Calculated properties

PBEsol run on LiO (lithium peroxide) (P42/mmc) (remark: doubtful) finished: mean Fermi velocity = 2.809 10⁵ m/s, Drude plasma energy (in the basal plane) = 1.521 eV
rVV10 run on GaCuMgSr (R3m) (remark: doubtful) finished: mean Fermi velocity = 4.816 10⁵ m/s
r²SCAN+rVV10 run on AuTiZr2 (P4/mmm), fixed Zr2TiCu cell (remark: doubtful) finished: mean Fermi velocity = 2.844 10⁵ m/s
LDA run on GaZnIr2 (P4/mmm) (remark: doubtful) finished: mean Fermi velocity = 10.23 10⁵ m/s
r²SCAN+SOC run on ordered ScTe0.5S0.5 (R3m) finished: mean Fermi velocity = 2.805 10⁵ m/s
LDA run on SrAg2In (F-43m) (remark: doubtful) finished: mean Fermi velocity = 6.080 10⁵ m/s
vdW-DF-cx run on AlZr2Hf (P4/mmm) (remark: doubtful) finished: mean Fermi velocity = 2.901 10⁵ m/s
mBEEF run on Pd2GeSi (P4mm) (remark: doubtful) finished: mean Fermi velocity = 7.472 10⁵ m/s